low-density amorphous structure of InGaZnO4 at 5.53 grams per cubic centimetre, O atom (bonded to 1 In, 1 Ga and 1 Zn at 1.89 to 2.16 Å), quenched structure 2, no defects
functional: HSE06 on r²SCAN geometries
remark: such values missed their lab check; a learned potential made the glass
C_Q (e²qQ/h) of ¹⁷O: 4.38 MHz